r2SCAN meta-GGA run on CsAg2F6 [P4/m] finished: volume = 17.8 Å³/atom
r2SCAN meta-GGA run on 2H-barium manganite [P6_3/mmc, hexagonal] finished: lead of the best altermagnetic order over the best other = -1.6 meV per magnetic atom
r2SCAN meta-GGA run on Ca4O3 [Pmmn] finished: theoretical band gap = 0.00 eV
r2SCAN+U run on Ba2FeCrO5 [Pmma, orthorhombic] finished: net magnetic moment = 0.00 μB/atom
r2SCAN meta-GGA run on MnPd [P2_1/c, monoclinic], (10-1) face finished: surface energy = 1.50 J/m2
HSE06 hybrid DFT run on B24C3O2 [Cm, monoclinic] finished: theoretical least direct gap = 3.42 eV
HSE06 hybrid DFT run on boron oxide-II finished: strongest Raman line above 50 cm⁻¹ in HSE06 = 285 cm⁻¹, scattering efficiency of the strongest Raman line above 50 cm⁻¹ in HSE06 = 23.5 10⁻⁹ per cm and steradian, scattering efficiency of all the Raman lines above 50 cm⁻¹, longitudinal ones aside, in HSE06 = 32.0 10⁻⁹ per cm and steradian, share of the strongest Raman line in the spectrum's area, in HSE06 = 73 %, highest vibration at Γ, without the longitudinal shift, in HSE06 = 1276 cm⁻¹
r2SCAN+U run on Ba3ZrMo2O9 [C2, monoclinic] finished: shear modulus = 97 GPa, Young's modulus = 243 GPa
r2SCAN meta-GGA run on BiRhO3 [R3c, rhombohedral] finished: formation energy = -1.06 eV/atom
r2SCAN meta-GGA run on BaCuZnF7 [P2_1/c, monoclinic] finished: density = 5.12 g/cm³, cohesive energy = 4.12 eV/atom
r2SCAN meta-GGA run on Cs2EuO2 [P-1, triclinic] finished: formation energy = -1.97 eV/atom
DFT (PBEsol) run on Re3Co [Pm-3n], (221) surface, no spin finished: work function = 4.61 eV
r2SCAN meta-GGA run on Cs4BaI6 [R-3c, rhombohedral] finished: density = 3.91 g/cm³, energy above competing phases = 9 meV/atom, cohesive energy = 2.98 eV/atom
r2SCAN+U run on Gd3TiO6 [P2_1/c, monoclinic] finished: volume = 13.3 Å³/atom
r2SCAN meta-GGA run on AgPd2S3 [P-3m1, trigonal] finished: volume = 18.4 Å³/atom
r2SCAN+U+rVV10 run on Ca3Cu8O11 [P2/m, monoclinic] finished: shear modulus = 50 GPa, Young's modulus = 131 GPa
r2SCAN meta-GGA run on Hg2CdO2 [R-3m, rhombohedral] finished: theoretical band gap = 0.77 eV
HSE06 hybrid DFT run on magnesium tellurite [R-3, rhombohedral] finished: theoretical least direct gap = 4.96 eV
PET-MAD, harmonic, on a structure that the potential relaxed and DFT didn't run on ScAlSiO5 [P2_1/c, monoclinic] finished: lowest optical phonon at Γ (negative if imaginary) by a learned potential = 95 cm⁻¹, highest phonon at Γ without the LO shift by a learned potential = 1138 cm⁻¹, lowest phonon among the waves that double the cell (negative if imaginary) by a learned potential = 55 cm⁻¹, most imaginary phonon (negative, or 0 if there is none) by a learned potential = 0 cm⁻¹, top of the phonon spectrum by a learned potential = 1261 cm⁻¹, mean phonon frequency by a learned potential = 472 cm⁻¹
r2SCAN+rVV10 run on CsRb2TlAt4 [P4/mmm, tetragonal], (110) face finished: ionization energy = 5.00 eV
r2SCANh run on BaPbO2 [C2/c, monoclinic] finished: theoretical least direct gap = 2.75 eV, density = 7.85 g/cm³, energy above competing phases = 65 meV/atom
r2SCAN+rVV10 run on CoIBr [I212121] finished: formation energy = -0.42 eV/atom
r2SCAN+rVV10 run on Ti2SnO6 [P-31m] finished: density = 5.36 g/cm³, energy above competing phases = 39 meV/atom, cohesive energy = 6.24 eV/atom
r2SCAN meta-GGA run on Sr2VO4F [Pbcm, orthorhombic] finished: net magnetic moment = 0.00 μB/atom